First-principles data

When HfZrGeSiO8 (space group I-4) is calculated with DFT-PBE, the formation energy referenced to the I-4 phases of Zr$_2$GeSiO$_8$ and Hf$_2$GeSiO$_8$ is 0.874 meV/atom.